compound, space group, case, method, mean ε_trans [%]
trigonal Mg2STe, #156, -2% strain applied along the [0001] axis, HSE, 0.625
rhombohedral K3Rb3TeS2Se3, #146, -1.5% strain applied along the [1-100] axis, HSE, 0.460